First-principles data

| formula | space group | functional | result |
|---|---|---|---|
| Pt12AgSn3 | P4/mmm | r2SCAN | DOS at the Fermi level (SOC included) 0.58 per eV per atom |
| SnBiBa2S5 | Cmc21 | r2SCAN+rVV10 | DOS at the Fermi level (SOC included) 0.19 per eV per atom |
| V4Hf2Si3C3 | C2/c | r2SCAN | DOS at the Fermi level (SOC included) 0.56 per eV per atom; binding energy per atom relative to free atoms (SOC included) 6.31 eV/atom |
| Pd2LaSbAs | P4/nmm | r2SCAN | DOS at the Fermi level (SOC included) 0.32 per eV per atom |
| Ga5Ir2Sc5 | Immm | r2SCAN | DOS at the Fermi level (SOC included) 0.60 per eV per atom |
| K4AtO6 | R-3c | r2SCAN | DOS at the Fermi level (SOC included) 0.55 per eV per atom |
| Sn2Pt2ZrSc | R3m | r2SCAN | DOS at the Fermi level (SOC included) 0.53 per eV per atom |
| InPt4Ni3 | Pmma | r2SCAN | DOS at the Fermi level (SOC included) 0.73 per eV per atom |
| Cu2Ag2Au7 | Imm2 | r2SCAN | DOS at the Fermi level (SOC included) 0.28 per eV per atom |
| PdIrHf4 | P4/mcc | r2SCAN | DOS at the Fermi level (SOC included) 0.95 per eV per atom |
| Bi3La3Ca2 | P63/mcm | r2SCAN+rVV10 | DOS at the Fermi level (SOC included) 0.39 per eV per atom |
| Ir2NiCo2 | P-1 | r2SCAN | DOS at the Fermi level (SOC included) 0.96 per eV per atom; binding energy per atom relative to free atoms (SOC included) 5.30 eV/atom |